Computed values

1. As2V (Immm): r2SCAN+rVV10 heat of formation -0.37 eV atom⁻¹
2. CrSi (P213): PBE heat of formation -0.29 eV atom⁻¹; vs measured: formation enthalpy = -15 kcal/mol (298 K)
3. CrCs2PS5 (P21/m): r2SCAN+rVV10 heat of formation -1.01 eV atom⁻¹
4. BaSbSnTe5Tl (Cmc21): r2SCAN+rVV10 heat of formation -0.64 eV atom⁻¹
5. B2LaRu2 (Fddd), no spin: r2SCAN heat of formation -0.59 eV atom⁻¹
6. BeCa2La2N4 (I4/mmm): r2SCAN heat of formation -1.29 eV atom⁻¹
7. IRhSi (P4/nmm): optB86b-vdW heat of formation -0.39 eV atom⁻¹
8. FeVO4 (Cc): r2SCAN+U heat of formation -2.02 eV atom⁻¹; vs measured: FeVO4 (P-1): formation enthalpy = -277.72 kcal/mol (298 K)
9. Be4La2O7 (P312): r2SCAN heat of formation -3.15 eV atom⁻¹
10. HgK4P2 (R-3m): HSE06 heat of formation -0.42 eV atom⁻¹
11. SrNb3O6 (P-62m): r2SCAN heat of formation -2.87 eV atom⁻¹
12. SrTl2 (P63/mmc): r2SCAN heat of formation -0.45 eV atom⁻¹